Calculated properties

Compound & Symmetry & System & Functional & Atomic volume [Å³ per atom] \\
\hline
Si3GeC4 & Amm2 & at 6 GPa & vdW-DF3-opt2 & 11 \\